We ran MS1 on Sr2PtPdPb4 (space group Amm2) and found that its density of states within about 0.2 eV of the Fermi level is 0.373 states/eV per atom.
We ran r²SCAN on Pd2Au3In3 (space group P-62m) and found that its density of states within about 0.2 eV of the Fermi level is 0.203 states/eV per atom.
When Ga5AlAs4Sb2 (space group P3m1) is calculated with HSE, the calculated band gap is 0.37 eV.
We ran SevenNet-0 (machine-learned potential) on PbRhF6 (space group R-3m) and found that its lowest optical phonon at the zone centre (negative if imaginary) is -56.94 cm⁻¹.
When MgHg4Se2Te3 (space group C2/m) is calculated with PBEsol+D3(BJ), the density of states within about 0.2 eV of the Fermi level is 0.441 states/eV per atom.
When Ti6MoCu (space group Pmmm) is calculated with GGA-PBEsol, the volume is 15.6 Å³/atom.
We ran rev-vdW-DF2 on SiSb4Te7 (space group P-3m1) (+2.4% biaxial strain in the (0001) plane) and found that its volume is 31.9 Å³/atom.
When Ta4ZnTlC2 (space group P-6m2) is calculated with PET-OMAD-S (machine-learned potential), the bulk modulus is 173 GPa.